Q: What does HSE06 hybrid DFT give for the CaTiTeO₆(0001) surface (space group P312, no. 149) (top layer a half layer of Ca, then 3 O, from the bulk band edges)?
A: The ionization potential is 6.52 eV.

Q: What does r2SCAN meta-GGA give for the ordered Sr₀.₂₅Ca₀.₇₅F₂(221) surface (space group Pm3̄m, no. 221) (top layer a half layer of F, then SrCa, from the bulk band edges)?
A: The ionization potential is 7.87 eV.

Task: estimate the HSE06 hybrid DFT result for the (101) surface of SnF4 (space group I41/amd) (ending in F over F and 2 F, from the bulk band edges).
Answer: ionization potential 12.15 eV

Task: estimate the HSE06 hybrid DFT result for the (101) surface of YOF (space group Pnma) (ending in F over F, from the bulk band edges).
Answer: ionization potential 7.88 eV

Q: What does HSE06 hybrid DFT give for the CaIn₂As₂(101̄1) surface (space group R3̄m, no. 166) (top layer a half layer of Ca, then As, from the bulk band edges)?
A: The ionization potential is 3.10 eV.

Task: estimate the r2SCAN meta-GGA result for the Sr₂Ca(BO₃)₂(201̄) surface (space group C2/m, no. 12) (top layer O, then B, from the bulk band edges).
Answer: ionization potential 5.45 eV

Q: What does HSE06 hybrid DFT give for the Ba₃W₂O₉(011̄2) surface (space group R3̄c, no. 167) (top layer O, then BaO, from the bulk band edges)?
A: The ionization potential is 7.11 eV.

Q: What does HSE06 hybrid DFT give for the Lu₂MoO₆(102) surface (space group I4̄2m, no. 121) (top layer O (out of LuO₂), then LuO (out of LuO₂) and MoO₂, from the bulk band edges)?
A: The ionization potential is 7.86 eV.

Q: What does HSE06 hybrid DFT give for the SrCaAuBi(331) surface (space group F4̄3m, no. 216) (top layer a half layer of Au, then Sr, from the bulk band edges)?
A: The ionization potential is 3.01 eV.

Q: What does HSE06 hybrid DFT give for the Y₂CoRuO₆(010) surface (space group P2₁/c, no. 14) (top layer a half layer of O, then a half layer of O and Y, from the bulk band edges)?
A: The ionization potential is 6.21 eV.

Task: estimate the r2SCAN meta-GGA result for the Cd₂ZnS₃(100) surface (space group Imm2, no. 44) (top layer Cd₂ZnS₃, then Cd₂ZnS₃, from the bulk band edges).
Answer: ionization potential 6.24 eV

Task: estimate the HSE06 hybrid DFT result for the C₇H₅LaO₇S(010) surface (space group P1̄, no. 2) (top layer O, then 2 H, from the bulk band edges).
Answer: ionization potential 7.17 eV

Task: estimate the r2SCAN+rVV10 result for the Ag₂In₂SeS₃(110) surface (space group C2, no. 5) (top layer Ag, then S and Ag, from the bulk band edges).
Answer: ionization potential 5.87 eV

Task: estimate the r2SCAN+rVV10 result for the Te₂Se(112̄0) surface (space group R3m, no. 160) (top layer a half layer of Te₂Se, then Te₂Se, from the bulk band edges).
Answer: ionization potential 5.32 eV

Task: estimate the HSE06 hybrid DFT result for the (101) surface of C12H10O2PbS2 (space group P21/c) (ending in H over half a plane of H4C2O2, 2 C and H, from the bulk band edges).
Answer: ionization potential 5.37 eV

Task: estimate the HSE06 hybrid DFT result for the LaZnPO(100) surface (space group P4/nmm, no. 129) (top layer LaZnPO, then LaZnPO, from the bulk band edges).
Answer: ionization potential 4.16 eV